Calculated properties

Calculations on zinc-blende AlN doped with 12.5% Zn on the cation sublattice and compensated by 4.17% vacancies on the N sublattice (zero pressure, one Al42Zn6N46 SQS) with r2SCAN+rVV10 (remark: not checked against measurements) yield a total energy relative to the wurtzite structure of 71.7 meV per formula unit.

With ωB97M-V//ωB97X-D3(BJ), we obtain for gaseous Co(MeCp)(CO) (name: carbonyl(methylcyclopentadienyl)cobalt) (remark: not checked against measurements; spin-contaminated) an adiabatic electron affinity (EA_a) of 0.80 eV and a VDE of the anion of 1.32 eV.

Calculations on a vacancy–Si defect pair (VN–SiGa) in wurtzite GaN (N↑ − N↓ equivalent to 1 μB at q = +3 and 0 μB at q = +2, higher-lying local minimum at q = +3) with HSE06 + one-dimensional multiphonon theory (remark: one charge is never the lowest (negative U); the pair isn't bound at some charges; from an extrapolated curve; other routes probably dominate; such values missed their lab check badly, and real capture can be far faster) yield a direct MPE electron capture cross section at room temperature (initial charge +3) of 1.6e-24 cm², a direct MPE electron capture cross section at 450 K (initial charge +3) of 1.3e-22 cm² and a direct multiphonon electron capture coefficient at room temperature for the defect in charge state +3 of 4.2e-17 cm³/s.

Calculations on a single Si adatom on Si(111), with one H on each top Si atom with rev-vdW-DF2 (remark: the same calculation in r2SCAN+rVV10 missed its lab check on barriers; it has partly or wholly broken a bond of the surface) yield a lowest-barrier direction's hop activation energy of 1.182 eV.

With r2SCAN ΔSCF on r2SCAN+rVV10 geometries, we obtain for an O atom (in CO2; bonded to C; accepting 2 H bonds from N) of reacted CO2 (turned into CH2NO2 (with NH2 from the slab, on Si)) on a-Si3N4 with 4.3 NH2/nm² and 4.3 NH/nm² (surface coverage 0.86 nm⁻²) (remark: its lab check passed, but had no case like this; one small patch, and a learned potential made the glass; the surface is metastable, as it has a lower form; other products may be lower) an O 1s BE (vs. E_vac of the adsorbate-free surface, one-point calibration to experiment) of 536.23 eV.

With PBE0-D3(BJ), we obtain for the gas-phase reaction Te(iPr)Cl → TeCl + iPr (remark: spin-orbit coupling is treated only roughly) a bond dissociation enthalpy at 298 K of 200.0 kJ mol⁻¹ and a ΔS(298 K, 1 bar) for the reaction of 168 J/(mol K).

Calculations on the reaction Mo(CO)6 → Mo(CO)5* + CO at a full inhibitor layer of acetic acid (bound by AcOH + OH* → C2H3O2* + H2O; 3.4 per nm²) on amorphous SiO2 with 4.1 OH per nm² (1.45 nm² cell, gas at 10 Pa) with transition-state theory on optB88-vdW//r2SCAN+rVV10 (remark: not checked against measurements; one patch of a glass that a learned potential made; the slab has a lower form; with estimated vibrations) yield a log10[k(250 °C)/s⁻¹] for the adsorbed precursor state reacting of -0.9.

Calculations on the gas-phase dissociation WCpH2⁻ → WCpH + H⁻ with ωB97M-V//ωB97X-D3(BJ) (remark: not checked against measurements) yield a D(0 K) of 3.16 eV.

Calculations on the reaction [C2H3O2]* + Mo(NtBu)2(NMe2)2 → NMe2* + [C2H3O2]Mo(NtBu)2(NMe2)* (Mo(NtBu)2(NMe2)2 = bis(tert-butylimido)bis(dimethylamido)molybdenum) at a full inhibitor layer of acetic acid (bound by AcOH → C2H3O2* + ½ H2; 5.6 per nm²) on clean TiN (100) facet (cell footprint 1.78 nm², gas pressure set to 10 Pa) with transition-state theory on rev-vdW-DF2//r2SCAN+rVV10 (remark: not checked against measurements; from a constrained structure, not a true saddle; its electronic state is in doubt; with estimated vibrations) yield an activation energy for reaction out of the adsorbed state from the Arrhenius equation at 250 °C of 4.13 eV and a log10[k(250 °C)/s⁻¹] for the adsorbed precursor state reacting of -31.2.

Calculations on ion-pair production in the gas phase (e + MoO2Br → MoOBr⁺ + O⁻ + e) with PBE0-D3(BJ)//ωB97X-D3(BJ) (remark: not checked against measurements) yield an Eth (thermochemical, 0 K) of 12.86 eV.

Calculations on La on Hf's site in HfZrO4 (space group Pc) (polar orthorhombic phase, Hf and Zr in alternate (001) planes, charge -1, atom: Hf with 7 O at 1.98 to 2.28 Å, 3.8 Å from the defect) with r2SCAN ΔSCF (remark: such values missed their lab check, which had only other elements; the frozen core may make Hf's shifts 10 to 20% too large) yield a binding-energy shift of the Hf 4f photoemission peak from its position in the defect-free material of -0.26 eV, an initial-state contribution to the Hf 4f core-level shift relative to the perfect crystal of -0.25 eV and a screening contribution to the Hf 4f binding-energy shift with respect to the pristine crystal of -0.01 eV.

Calculations on a single gas-phase pair of neutral Ni and Hg atoms (lowest potential curve found, separated-atom asymptote set to zero) with scalar-relativistic PBE0 (remark: not checked against measurements) yield an interaction potential at an internuclear distance of 1.4 Å of 30.80 eV, an interaction potential at an internuclear distance of 1.5 Å of 19.79 eV, an interaction potential at an internuclear distance of 1.6 Å of 12.59 eV, an interaction potential at an internuclear distance of 1.8 Å of 4.915 eV, an interaction potential at an internuclear distance of 2 Å of 1.489 eV and an interaction potential at an internuclear distance of 2.2 Å of 0.117 eV.

Calculations on a single Mo adatom on Cu(100) with Ga in a quarter of its top layer with transition-state theory on RPBE with r2SCAN+rVV10's prefactor (remark: not checked against measurements; the adatom is metastable, as it's lower once it enters or rearranges the surface; the added element's arrangement is assumed; the prefactor is assumed, and may be tenfold off) yield an exchange rate per path with a surface atom at 25 °C of 110000 s⁻¹, an exchange rate per path with a surface atom at 100 °C of 3.4e+06 s⁻¹, an exchange rate per path with a surface atom at 250 °C of 1.6e+08 s⁻¹ and an exchange rate per path with a surface atom at 400 °C of 1.4e+09 s⁻¹.

With harmonic transition-state theory on rev-vdW-DF2, we obtain for CuCl* → Cu* + Cl* on Al-terminated θ-CuAl2(001) (remark: this method missed its lab check on barriers; the surface itself rearranges; no saddle, as the path falls straight to the products) a 200 °C forward rate constant, log10(k/s⁻¹) of 10.4, a 300 °C forward rate constant, log10(k/s⁻¹) of 10.8, a 400 °C forward rate constant, log10(k/s⁻¹) of 11.0, a log10(k_rev/s⁻¹) at 300 °C, per site at unit coverages of 10.7 and a log10 of the fraction of gas-phase collisions with the surface that lead to reaction at 300 °C of 0.0.

With LDA on r2SCAN+rVV10 geometries, we obtain for a metal-ferroelectric-metal stack of (001)-oriented Pca2_1 Hf0.5Zr0.5O2 and Si-terminated CoSi2(001) at zero bias (8 cation planes thick, ordered alloy, fluorite-type CoSi2 strained to fit the film, abrupt single-domain model, polarization counted from cubic fluorite, with 1 O removed for each outermost cation at its top interface, polarized toward the top interface) (remark: not checked against measurements; the electrode is strained by up to 5.1%; includes any change in the interface's reconstruction) a relative formation energy ΔEf (stoichiometric interface as zero, O2 reservoir at 0 K, uncorrected) of 4.90 eV per O removed.

With ωB97M(2) with measured sublimation enthalpies and rev-vdW-DF2's formation energy of the solid, we obtain for the reaction NiCp2(g) + 1/3 Si3H8(g) → NiSi(s) + 2 CpH(g) + 1/3 H2(g) (remark: the same calculation in ωB97M-V missed its lab check) a ΔH_298K for the reaction of -1.14 eV.

Calculations on the gas-phase dissociative electron attachment e⁻ + SiF3(NEt2) → SiF2(NEt2)⁻ + F with PBE0-D3(BJ)//ωB97X-D3(BJ) (remark: not checked against measurements) yield an Eth (thermochemical, 0 K) of 5.06 eV.

With PBE0-D3(BJ)//ωB97X-D3(BJ), we obtain for the gas-phase dissociation HfCl(NMe2)3 → Hf(NMe2)3 + Cl (remark: not checked against measurements) a bond dissociation energy D_0 of 5.60 eV.

Calculations on the second intermediate in the aqueous cleavage of the Y-O bond of Y(OH)2(H2O)-OY(OH)2(H2O) (a cluster model of Y2O3) by H2O2 (keeping its O-O bond) (3 further explicit waters, etchant at 1 mol/L, a path on which the metal first binds the new group; at this point: with the bond whole and a new group other than water on the metal) with ωB97M-V/SMD//B3LYP-D4 yield a Wiberg bond order (WBO) of the yttrium–oxygen bond to the leaving group of 0.49, an IAO atomic charge at the Y centre of 1.50 e and a q_IAO(leaving O) of -0.83 e.

With harmonic transition-state theory on RPBE//rev-vdW-DF2, we obtain for the NH2* → NH* + H* step on an Ir(211) surface pre-dosed with 9.1 NH per nm² (slab area 1.09 × 10⁻¹⁴ cm² per cell) (remark: the layer rearranges into a higher form than its reference, and a lower one may exist) a 200 °C forward rate constant, log10(k/s⁻¹) of 1.2, a 300 °C forward rate constant, log10(k/s⁻¹) of 3.2, a 400 °C forward rate constant, log10(k/s⁻¹) of 4.7 and a log10(k_rev/s⁻¹) at 300 °C, per site at unit coverages of 7.9.

With r2SCAN-D4//ωB97X-D3(BJ), we obtain for gaseous OH (name: hydroxyl radical) (remark: not checked against measurements) an ionisation energy (vertical) of 13.11 eV, an ionization energy (adiabatic) of 12.99 eV, a VEA of 1.61 eV and a VDE of the anion of 1.62 eV.

Calculations on yttrium-doped ZrO2 in the polar Pca2_1 phase, Y on 6.25% of cation sites with compensating V_O on 1.56% of O sites ((111) epitaxial film, +2% biaxial strain, alloy modeled by one Zr30Y2O63 SQS, polarization reversal of 32 formula units along the lowest path found without constraints) with HSE06 on r2SCAN+rVV10 geometries yield a calculated band gap (at the transition state) of 5.09 eV.

With CCSD(T)//ωB97X-D3(BJ), we obtain for the gas-phase dissociation TaF5 → TaF4 + F (remark: not checked against measurements) a bond dissociation energy D_0 of 6.01 eV.

Calculations on the ligand transfer O* + SF4 → O-SF3* + F*, which hands F to a top Y atom (originally bonded to 5 O) on clean (111) surface of bixbyite Y2O3 (periodic surface cell, 1.94 nm² in area) with HSE06-D3(BJ)//r2SCAN+rVV10 (remark: not checked against measurements; the ligand ends on another atom) yield a product energy relative to the isolated reactants, at the most favourable site found of -3.92 eV.